Simulation summary

When CuAgB2F10 (P4) is calculated with DFT-r2SCAN, the calculated VBM–CBM gap is 0.00 eV. We ran DFT-r2SCAN on a (010)-oriented surface of RuWNb₂O₈ (Cmmm, no. 65) (10.3-Å-thick slab) and found that its surface formation energy is 1.23 J m-2. We ran r²SCAN+SOC on Bi_Sn in A15 SnMo₃ (Pm-3n, no. 223) (1 of 8 replaced) and found that its electronic DOS in a window of about ±0.4 eV centered on the Fermi energy is 0.564 states/eV per atom. We ran HISS+SOC on a (100)-oriented surface of Hg₂CdS₃ (I-4m2, no. 119) (6.2-Å-thick slab) and found that its calculated min. direct gap is 2.294 eV. When neutral Vac_O (site 1 of 5) in Mo₂ULi₂O₁₀ (P-1, no. 2) (30-atom cell, chemical potentials of the pure elements) is calculated with DFT-r2SCAN, the E_f is 5.02 eV. We ran HSE06+D3(BJ) on a two-dimensional structure of UNa₂I₆ (R-3, no. 148) (1L) and found that its maximum site-projected spin moment is 2.053 Bohr magnetons. We ran PET-OMat-S (machine-learned potential) on MnMoAs (F-43m, no. 216) and found that its formation energy per atom is -0.19 eV atom⁻¹. We ran DFT-HSE06 on a neutral H interstitial in La2Ni3AuAs4 (P-4m2) (30-atom cell, from the pure elements) (remark: doubtful: it includes the strain energy of another functional's geometry) and found that its E_f is 0.47 eV.